DFT (PBEsol) predicts that CuNb2 (Fmmm, No. 69) has a bulk modulus B of 177 GPa.
derived from HSE06, and from the study of self-trapping (r2SCAN, with the carrier's self-interaction removed), with any spin-orbit correction predicts that Al17O21N3 (P1, No. 1) has a calculated bandgap with any SOC correction, minus the depth of the hole polaron level of 3.28 eV.
hybrid DFT (HSE06) predicts that ScBiS2 (P2_1/m, No. 11) has a calculated bandgap energy of 0.00 eV.
r2SCAN+U gives a neutral O vacancy (V_O) in UNaO3 (Pnma, No. 62) a change in total supercell magnetisation on introducing a vacancy of 0.00 μ_B.
DFT (r2SCAN) gives the (40-1) surface of η2-AlCu a work function of 4.43 eV.
DFT (r2SCAN) gives Sr4Hf3O10 (I4/mmm) a formation enthalpy of -3.57 eV/atom.
hybrid DFT (HSE06) gives InBiTe (C2/m, No. 12) a calculated minimum direct energy gap of 0.90 eV and a calculated electronic band gap Eg with SOC included of 0.19 eV.
r2SCAN+rVV10 gives the (100) surface of In32PdAs7P24 (Cm, No. 8) a γ_surf of 0.79 J/m².